We ran r2SCAN+rVV10 on BiRh3S6 (space group P2_1, monoclinic) and found that its V/N is 18.6 Å^3/atom.
We ran r2SCAN+rVV10 on the (102) surface of Ba2TeF2 (space group I4/mmm, tetragonal) and found that its surface energy σ is 0.60 J/m2.
We ran r2SCAN on Ba4GeC3 (space group C2/m, monoclinic) and found that its mass density is 4.47 g/cm^3 and its cohesive energy per atom is 4.68 eV per atom.
We ran r2SCAN on the (102) surface of Co6PdPt (space group P4/mmm, tetragonal) and found that its work function is 4.65 eV.
When the (112) surface of Ag3CuTeS (space group I4_1md, tetragonal) is calculated with r2SCAN+rVV10 (remark: may be polar), the surface energy σ is 0.39 J/m2.
We ran r2SCAN+rVV10 on CuTaF8 (space group P2_12_12, orthorhombic) and found that its mass density is 5.59 g/cm^3, its energy relative to competing phases is 21 meV per atom and its cohesive energy per atom is 4.71 eV per atom.
When BaRuF5 (space group P2_12_12_1, orthorhombic) is calculated with r2SCAN+U, the enthalpy of formation is -2.95 eV per atom.
We ran r2SCAN+U on FeTiO3F (space group P21) and found that its bulk elastic modulus is 181 GPa.
We ran a test of r2SCAN+U's magnetic order (no splitting calculated) on CuAl2O4 (space group P42/mcm) (remark: not an altermagnet, but too close in energy to one to be ranked) and found that its mean AM spin splitting at the HSE06 level is 0.000 eV.
When MgGeO3 (phase not stated) is measured, the formation enthalpy is -1208.3 kJ/mol (298 K). We ran r2SCAN on magnesium metagermanate (space group R-3c, rhombohedral) and found that its enthalpy of formation is -2.14 eV per atom.
When Sr2Ca3O5 (space group Pmmn) is calculated with r2SCAN, the mass density is 4.12 g/cm^3, the energy relative to competing phases is 28 meV per atom and the cohesive energy per atom is 5.50 eV per atom.
When thallium fluorosilicate (space group Fm-3m, cubic) is calculated with HSE06 (remark: relaxed again to a volume 11% larger than its try's), the K_HSE06 is 19 GPa, the HSE06 shear modulus G is 5 GPa and the Young's modulus calculated with HSE06 is 14 GPa.
When the (11-1) surface of indium orthovanadate-V is calculated with PBEsol, the surface energy σ is 0.71 J/m2.
We ran r2SCAN on Fe4Ru3Ga (space group R-3m) and found that its maximum magnetic moment on an individual atom is 3.02 μ_B, its saturation magnetisation μ_0M_s is 1.50 T, its modulus of the electron spin polarization P(EF) is 0.00 % and its energy by which FM order is favored over the best competing order is 31.2 meV per magnetic atom.
When Hf3Te5 (space group P-1, triclinic) is calculated with r2SCAN+rVV10, the enthalpy of formation is -0.94 eV per atom.
We ran r2SCAN+rVV10 on the (101) surface of K5Ti6Te12 (space group C2/m, monoclinic) and found that its surface energy σ is 0.30 J/m2.